RPA@PBEsol//r²SCAN+rVV10 predicts that H₂S on α-cristobalite SiO₂ (101) with 4.9 OCH₃ per square nanometre (molecular adsorbate, areal density 0.61 nm⁻²) (remark: not checked against measurements; distant slab atoms move, so it may depend on the cell's size) has an adsorption energy (negative if bound) of -0.20 eV.
rev-vdW-DF2//r²SCAN+rVV10 predicts that the reaction AsH3 → AsH2* + H* on amorphous HfO₂ surface bearing 6.7 OH groups per nm² (surface cell area 1.19 nm²) (remark: r2SCAN+rVV10 missed its lab check on barriers; one patch of a glass that a learned potential made) has an energy barrier with respect to the adsorbed state of 1.94 eV and a transition-state energy relative to the separated reactants of 1.51 eV.
PBEsol predicts that the band of the bend of SiH bonded to Si (one mode per cell) at the reacting site after the step Si2H5* → SiH* + SiH4(g) (at two bonded surface atoms (Si-Si2H5 and Si-H)) on otherwise hydrogen-terminated Si(110) surface (1.3 nm² surface cell) (remark: the product may have lower forms) has a band position (harmonic approximation) of 518 cm⁻¹.
ωB97M-V/C-PCM//B3LYP-D4 gives Si–O bond scission in Si(OH)₃-OSi(OH)₃, a molecular model of SiO₂, via acidic hydrolysis with H₃O⁺ in water (1 further explicit water, etchant at 1 mol/L, associative path) (remark: this method missed its lab check; in ωB97M-V/SMD it lies below a neighboring minimum, so is no barrier from that side; with so few waters the separated reactants lie too high, so the etchant seems too reactive) a first transition-state free energy with respect to infinitely separated reactants (silicon–oxygen bond formation and hydrogen transfer, 25 °C) of 64.1 kJ mol⁻¹.
r2SCAN predicts that ZrPtAl (P6̄2m, hexagonal) (relaxed using the r2SCAN functional) has an average Fermi velocity of 3.75 ×10⁵ m/s.
ωB97M-V//ωB97X-D3(BJ) gives gaseous InF(NH2)⁺ (cation of: amidofluoroindium) a GS spin multiplicity of 1.
PBEsol on rescaled r²SCAN geometries (VASP) gives Ti on In's site at the coherent twin boundary on (111) in InP (F-43m) (a rotation twin, charge +1, relative to its site in the bulk on the polar fault's lower-energy side) (remark: not checked against measurements; uncertain by about 0.005 eV from the potential step across the fault) a site energy at 1.3 Å from the fault center toward the anion face (hexagonal stacking) of -0.035 eV and a site energy ΔE in a cubic stacking environment, 2.1 Å from the centre of the planar defect towards the cation-terminated face of -0.010 eV.
ωB97X-D3(BJ) predicts that gaseous Ti(NHMe)(OMe)3 (name: trimethoxo(methylamido)titanium) has a Ti–N interatomic distance of 1.882 Å, a center-to-ligand d_min(Ti–O) of 1.790 Å, a max. central atom-ligand distance d(Ti-O) of 1.801 Å, a min ∠N-Ti-O of 108 deg, a ∠(N–Ti–O)_max of 110 deg and an O-Ti-O bond angle (min.) of 105 deg.
r²SCAN-D4//ωB97X-D3(BJ) predicts that the gas-phase dissociative ionization e⁻ + Sn(OtBu)2 → Sn(OtBu)⁺ + OtBu + 2 e⁻ (remark: not checked against measurements) has a thermodynamic energy threshold E_thr at 0 K of 9.70 eV.
r²SCAN+rVV10//rev-vdW-DF2 gives the fragmentation of the cyclic adsorbate C(CH₃)(SiCl₃)CHCHCHCH into methyl-Cp and SiCl₃ adspecies on the silicon-terminated (011) facet of PtSi in the b < a < c setting (remark: not checked against measurements) a reaction energy with each species adsorbed separately of -0.66 eV.
ωB97M-V/SMD//B3LYP-D4 gives the aqueous cleavage of the Ge-O bond of Ge(OH)3-OSi(OH)3 (a cluster model of SiGe's oxide) by HCl (3 further explicit waters, etchant at 1 mol/L, its parts already together, associative path) (remark: this method missed its lab check) a Gibbs free energy of the product complex relative to the separated reactants at 25 °C of 11.8 kJ mol⁻¹.
r²SCAN+rVV10 gives hydroxylated rutile SnO2(110), with 4.7 terminal OH and 4.7 bridging OH per nm², after adsorbing 1.6 HF per nm² (1.29 nm² supercell) (remark: sensitive to the slab's thickness) a vacuum level offset between the modified and unmodified surfaces (modified minus unmodified), referenced to the bulk-like region of the slab of -0.08 eV.
r2SCAN gives an In atom (neighbours O at 2.09, 2.12, 2.19, 2.28 and 2.32 Å; nearest metal Zn at 2.91 Å; 2.0 Å from the defect) at an O vacancy (charge +1; the missing O was bonded to 2 In and 1 Zn; nearest metals In at 1.9 Å, In at 2.0 Å, Zn at 2.1 Å, Zn at 3.4 Å and Zn at 3.4 Å) in amorphous In-Zn mixed oxide with a molar In-to-Zn ratio of 1:1 (remark: not checked against measurements; a learned potential made the glass; it may ionize in a larger cell; this method's Ga and In couplings were 30 to 70% too small in two measured radicals; the isotropic part lacks core polarization; this form is never the stable one in HSE06) a ¹¹⁵In hyperfine tensor average (A_xx + A_yy + A_zz)/3 of 599 MHz, an A_min(¹¹⁵In) (hyperfine principal value of smallest magnitude) of 573 MHz, a ¹¹⁵In hyperfine coupling tensor principal component (intermediate in magnitude) of 577 MHz and a principal value of A(¹¹⁵In) with the largest magnitude of 648 MHz.
r2SCAN predicts that an In atom (bonded to 6 O; 3.75 Å from the defect) at an O vacancy (charge 0; the missing O was bonded to 3 In and 1 Zn; nearest metals In at 1.3 Å, In at 2.1 Å, Zn at 2.2 Å, In at 2.9 Å and Ga at 3.0 Å) in amorphous InGaZnO4 (remark: such values missed their lab check, which had only other elements; a learned potential made the glass) has a C_Q(¹¹⁵In) of 229 MHz and an EFG tensor asymmetry of 0.12.
harmonic transition-state theory on RPBE//rev-vdW-DF2 predicts that the Langmuir–Hinshelwood step EtCp_ad + O_ad → cyclo[C(CH₂CH₃)CCHCHCH]_ad + OH_ad on Ru(101̄5) has a log₁₀(k_1/s⁻¹), forward step, per site with θ = 1 for each adsorbed reactant, T = 200 °C of -3.4, a log₁₀(k_1/s⁻¹), forward step, per site with θ = 1 for each adsorbed reactant, T = 300 °C of -0.6, a log₁₀(k_1/s⁻¹), forward step, per site with θ = 1 for each adsorbed reactant, T = 400 °C of 1.5 and a log10 of the reverse rate constant in s⁻¹ at 300 °C, per site at unit coverages of 4.1.
r2SCAN gives antimony substituting for aluminum in α-alumina a closest antimony–oxygen distance, charge state +2 of 1.92 Å, an off-center displacement of Sb (charge state +2) of 0.01 Å, a closest antimony–oxygen distance, charge state -1 of 2.07 Å, an off-center displacement of Sb (charge state -1) of 0.61 Å, a closest antimony–oxygen distance, charge state -2 of 2.08 Å and an off-center displacement of Sb (charge state -2) of 0.77 Å.